First-principles data

1. hexagonal TaVN2 (space group P-6m2, hexagonal): DFT (LDA) (remark: doubtful) DOS within ~0.2 eV of EF 0.098 states/eV per atom